{"compound": "Ga2SSe2", "space_group": "Cm", "method": "DFT-r2SCAN", "electron effective mass [m_e]": 0.20}
{"compound": "RbCdInBr6", "space_group": "P312", "method": "MGGAC", "electron effective mass [m_e]": 0.81}
{"compound": "KNaHg2Br6", "space_group": "R-3", "method": "HSE12+SOC", "electron effective mass [m_e]": 0.50}
{"compound": "Cd4AsSe2I", "space_group": "I-42m", "method": "DFT-PBEsol", "electron effective mass [m_e]": 0.04}
{"compound": "Cs3KAc4Cl16", "space_group": "R-3m", "method": "DFT-PBEsol", "electron effective mass [m_e]": 0.95}
{"compound": "Al5GaTe6", "space_group": "Cm", "method": "r2SCAN+rVV10", "remark": "doubtful", "electron effective mass [m_e]": 0.29}
{"compound": "YTaN2O", "space_group": "Pmc21", "method": "DFT-r2SCAN", "remark": "doubtful", "electron effective mass [m_e]": 1.03}
{"compound": "ordered HfS1.5Se0.5", "space_group": "Pm", "system": "two-dimensional (2D) nanosheet, 4-layer", "method": "r2SCAN+D3(BJ)", "electron effective mass [m_e]": 0.44}
{"compound": "Cd2Zn4STe4Se", "space_group": "Cm", "method": "DFT-PBEsol", "electron effective mass [m_e]": 0.08}
{"compound": "Mg2Zn3SSe4", "space_group": "Cm", "method": "DFT-r2SCAN", "electron effective mass [m_e]": 0.17}
{"compound": "BaMnP2S8", "space_group": "P-3", "method": "N12", "remark": "doubtful", "electron effective mass [m_e]": 0.70}
{"compound": "In3AlGa2P6", "space_group": "Cm", "method": "DFT (LDA)", "electron effective mass [m_e]": 0.09}
{"compound": "HfZrTi2S8", "space_group": "C2/m", "method": "rVV10", "remark": "doubtful: the gap is so narrow that the bands may be inverted", "electron effective mass [m_e]": 0.57}
{"compound": "MgGe2O3", "space_group": "C2/m", "method": "DFT-r2SCAN", "electron effective mass [m_e]": 0.86}
{"compound": "KNa2YCl6", "space_group": "R3", "method": "DFT-r2SCAN", "electron effective mass [m_e]": 5.70}
{"compound": "Ag4SnSiS2Te4", "space_group": "Cm", "method": "DFT-r2SCAN", "remark": "doubtful: the gap is so narrow that the bands may be inverted", "electron effective mass [m_e]": 0.13}
{"compound": "In2Ga4Te5Se", "space_group": "Cm", "method": "r2SCAN+D3(BJ)+SOC", "electron effective mass [m_e]": 0.21}
{"compound": "Sr4BiTe2Br", "space_group": "I4/mmm", "method": "r2SCAN+D3(BJ)-ATM", "remark": "doubtful", "electron effective mass [m_e]": 0.37}
{"compound": "Li4Al3GaSe8", "space_group": "I-4m2", "method": "MS-B86bl", "electron effective mass [m_e]": 0.25}
{"compound": "Ag4BiSb3O4S4", "space_group": "I4mm", "method": "OFR2", "electron effective mass [m_e]": 0.24}
{"compound": "Ca2Mn3ReO16", "space_group": "Cm", "method": "GAM", "electron effective mass [m_e]": 2.33}
{"compound": "MgCd3Zn2Se6", "space_group": "Cm", "method": "DFT-r2SCAN", "electron effective mass [m_e]": 0.13}
{"compound": "CaCuAuSiSe4", "space_group": "C2", "method": "SOGGA", "remark": "doubtful: the gap is so narrow that the bands may be inverted", "electron effective mass [m_e]": 0.24}
{"compound": "MgAgInSeS2", "space_group": "Cm", "method": "SCAN", "electron effective mass [m_e]": 0.17}
{"compound": "Cu2GeS2Te", "space_group": "Imm2", "method": "r2SCAN+rVV10", "electron effective mass [m_e]": 0.25}
{"compound": "Bi3CuGeSe7", "space_group": "P63", "method": "DFT-r2SCAN", "remark": "doubtful", "electron effective mass [m_e]": 0.42}
{"compound": "Hf3Zr2S4Se6", "space_group": "Cm", "system": "two-dimensional (2D) nanosheet, 2-layer", "method": "rVV10", "remark": "doubtful", "electron effective mass [m_e]": 0.39}
{"compound": "InAl4As2Sb3", "space_group": "Cm", "method": "DFT-r2SCAN", "electron effective mass [m_e]": 0.27}
{"compound": "TlHgInBr6", "space_group": "P312", "method": "DFT (LDA)", "electron effective mass [m_e]": 0.47}
{"compound": "In2AlPAs2", "space_group": "I-4m2", "method": "SCAN+rVV10", "electron effective mass [m_e]": 0.07}
{"compound": "MgCd2S2Te", "space_group": "P3m1", "method": "OFR2", "electron effective mass [m_e]": 0.14}
{"compound": "Ga6Te5Se", "space_group": "Cm", "method": "r2SCAN+D3(BJ)", "electron effective mass [m_e]": 0.26}